PBE0-D3(BJ) on r2SCAN+rVV10 geometries run on hydrogenated amorphous silicon carbonitride (SiCN:H) with 21% H (modelled as Si46N32C26H28), reaction Si-H + HCl → Si-Cl + H2 of one molecule with one Si-H bond, mean over 3 typical bonds (remark: the same calculation in r2SCAN+rVV10 missed its lab check on reaction energies; the glass is a bond-switching model; this glass's gap and easiest reactions may be those of defects; many such bonds gave no path) finished: reaction energy (relative to the gas-phase molecule and pristine glass, by-product in the gas phase, negative if exothermic) = -0.91 eV
HSE06-D3(BJ)//r2SCAN+rVV10 run on clean rutile SnO₂(110) surface, ligand transfer O* + BF3 → O-BF2* + F*, which hands F to a top Sn atom (originally bonded to 5 O), lateral cell area of 1.29 nm² (remark: not checked against measurements; sensitive to the slab's thickness) finished: reaction energy from the separated reactants to the product, at the best site found = -1.72 eV
RPBE//rev-vdW-DF2 run on reaction Mo(CH2CHCH2)Cp(CO)2* → Mo(cyclo[CCHCHCHCH])(CH2CHCH2)(CO)2* + H* on Mo(111) (remark: this method puts whole depositions too far uphill) finished: Δ_rE for separately adsorbed species = -0.23 eV
r2SCAN on r2SCAN+rVV10 geometries run on LaAlO₃ with an amorphous structure, reaction La-O + H2 → La-H + H-O of one molecule with one La-O bond, for one 2.4 Å bond chosen for a low-energy transition state, attacked La bonded to 7 O, leaving O bonded to 1 Al and 2 La at 102° and 125° to that bond (remark: the same calculation in r2SCAN+rVV10 missed its lab check on reaction energies; a learned potential made the glass; other bonds change too; the search is unsure in glasses with a metal) finished: E(product) − E(empty glass) − E(free molecule) = 0.15 eV
r2SCAN+rVV10 run on Ge(111) capped by a monolayer of H, one on each topmost Ge, etch step (*Ge)SiCl3 + H(g) → *Ge• + SiHCl3(g) (H• breaking the last Si-Ge back bond, from the Si side), lateral cell area of 1.25 nm² (remark: not checked against measurements) finished: reaction energy from the separated reactants to the separated products = -1.04 eV, reaction energy to the adsorbed products, referenced to the separated reactants, excluding desorption = -1.35 eV, E_des of the gaseous product = 0.31 eV
r2SCAN+rVV10//rev-vdW-DF2 run on the reaction cyclo[C(CH3)(O)CHCHCHCH]* → (MeCp)* + O* on Pt(111) (remark: not checked against measurements) finished: Δ_rE for separately adsorbed species = -0.32 eV
RPBE//rev-vdW-DF2 run on N₂O* → N₂* + O* on Ru(0001) at an hfac precoverage of 1.3 nm⁻², 1.59 nm² cell, hfac: hexafluoroacetylacetonate (remark: not checked against measurements) finished: Δ_rE for separately adsorbed species = -3.12 eV
PBE0-D3(BJ) on r2SCAN+rVV10 geometries run on hydrogenated amorphous Si network (H₁₂Si₁₀₈) in which 10% of the atoms are H, reaction Si-H + HCl → Si-Cl + H2 of one molecule with one Si-H bond, cleaving one typical 1.5 Å bond, attacked Si center with r_Si–H = 1.50 Å and r_Si–Si = 2.38/2.39/2.41 Å, leaving H coordinated by 1 Si (remark: the same calculation in r2SCAN+rVV10 missed its lab check on reaction energies; a learned potential made the glass; some cells of the glass have a lower form) finished: reaction energy (relative to the gas-phase molecule and pristine glass, by-product in the gas phase, negative if exothermic) = -0.29 eV
HSE06-D3(BJ)//r2SCAN+rVV10 run on clean (010)-oriented β-Ga₂O₃ slab, ligand transfer O* + Hhfac → O-H* + hfac*, which hands hfac to a top Ga atom (originally bonded to 3 O), lateral cell area of 1.37 nm² (remark: not checked against measurements; the surface is metastable, as it has a lower form) finished: E_product − E_reactants, with the surface in its lowest-energy form found = -3.41 eV
r2SCAN+rVV10//rev-vdW-DF2 run on reaction CO* → C* + O* on Al/Cu-terminated θ-CuAl2(101) (remark: not checked against measurements; the surface itself rearranges) finished: Δ_rE for separately adsorbed species = -1.65 eV
optB88-vdW//rev-vdW-DF2 run on dissociation of adsorbed CH₃CHCH₂ into adsorbed CH₂CHCH₂ and H on AlCl-precovered Al/Co-terminated CoAl(110) (6.6 AlCl/nm²), simulation cell of 0.91 nm² in the surface plane (remark: not checked against measurements; an adsorbed state may be short-lived) finished: Δ_rE for separately adsorbed species = 0.33 eV
RPBE//rev-vdW-DF2 run on N₂H₄* dissociation to NH₂NH* + H* on F/Rh(111) with 11.9 F atoms/nm², simulation cell of 1.01 nm² in the surface plane (remark: not checked against measurements) finished: Δ_rE for separately adsorbed species = 1.09 eV
HSE06-D3(BJ)//r2SCAN+rVV10 run on OH-terminated SiO₂(101) (α-cristobalite, single silanols, 4.9 OH nm⁻²), etch step (*O)3Si(CH3) + HF(g) + H2O(g) → (*O)3SiF + CH4(g) + H2O(g) (HF replacing CH3, with H2O as the proton's relay), periodic slab with a lateral area of 1.63 nm² (remark: not checked against measurements; other bonds change too) finished: reaction energy from separated reactants to separated products = -1.27 eV, E(adsorbed products) − E(separated reactants) = -1.74 eV, product desorption energy (total for both gas molecules) = 0.47 eV
HSE06-D3(BJ)//r2SCAN+rVV10 run on otherwise clean (110)-oriented GaP surface, reaction AsHC(CH3)3* → AsH* + H* + CH2C(CH3)2(g) (β-hydride elimination; the group's β H atom goes to a surface P atom that is bonded to its site) at two bonded surface atoms (Ga-AsHC(CH3)3 and P-H), 1.25 nm² slab cell (remark: not checked against measurements) finished: reaction energy to the separated products = 2.46 eV, pre-desorption reaction energy (to adsorbed products) = 1.82 eV, product desorption energy = 0.65 eV
RPBE//r2SCAN+rVV10 run on biaxially strained H-covered Si(001)-(2×1), ε = −1.5%, reaction H* + H* → H2(g) (recombinative desorption; both atoms leave one Si atom) with both atoms from the first of two neighbouring top atoms that aren't dimerised (SiH-H and SiH-H), 2.29 nm² slab cell (remark: not checked against measurements) finished: pre-desorption reaction energy (to adsorbed products) = 1.75 eV
r2SCAN+rVV10//rev-vdW-DF2 run on reaction Al(N(CH3)2)Cl* → Al(N(CH3)2)* + Cl* on Al/Cu-terminated η2-CuAl(001) (axes b < c < a) (remark: this method puts whole depositions too far uphill) finished: Δ_rE for separately adsorbed species = 0.26 eV